Calculated properties

r²SCAN predicts that hexagonal Hf2Ru2SiGe (P-6m2) (m/n superlattice, m = 2, n = 2) has a formation energy of -0.7 eV atom⁻¹.